Rh2FeIn [P4/mmm] was studied in r²SCAN, where its magnetization M equals 0.00 μB/atom.